Li3Ga2 in R-3m was studied in r2SCAN, where its modulus of rigidity equals 38.3 GPa, its Young's modulus equals 88.2 GPa, its Poisson ratio (ν) equals 0.15, its mass density equals 3.58 g/cm3, its bulk modulus B equals 41.9 GPa and its universal anisotropy equals 1.7. ScMgCu2 in Fm-3m was studied in r2SCAN, where its modulus of rigidity equals 42.7 GPa, its Young's modulus equals 110 GPa, its Poisson ratio (ν) equals 0.29, its mass density equals 5.10 g/cm3, its bulk modulus B equals 87.7 GPa and its universal anisotropy equals 0.64. Within r²SCAN+U, Co2TeO6 in P4_2/mnm is found to have a modulus of rigidity of 123 GPa, a Young's modulus of 316 GPa, a Poisson ratio (ν) of 0.28, a mass density of 6.57 g/cm3, a bulk modulus B of 241 GPa and a universal anisotropy of 3.5. anti-Th3P4-type Nd4Bi3 was studied in r²SCAN+rVV10, where its modulus of rigidity equals 31.4 GPa, its Young's modulus equals 79.9 GPa, its Poisson ratio (ν) equals 0.27, its mass density equals 8.93 g/cm3, its bulk modulus B equals 58.7 GPa and its universal anisotropy equals 0.44.